DFT results

monoclinic HfO2 (P21/c), C on O's site next to Sn on Hf's site, charge -1, spin 1/2, on the O site with 4 Hf at a mean 2.20 Å, about C1 symmetry, nucleus: Hf with 6 O at 2.06 to 2.27 Å and 1 C at 2.28 Å, 2.28 Å from the atom with the most spin by hybrid DFT (HSE06) (remark: this charge is never the stable one; the isotropic part lacks core polarization) -> hafnium-177 hyperfine interaction tensor eigenvalue closest to zero -12.3 MHz, intermediate-magnitude principal value of the ¹⁷⁷Hf hyperfine tensor -12.8 MHz, largest-magnitude principal value of the ¹⁷⁷Hf hyperfine tensor -14.4 MHz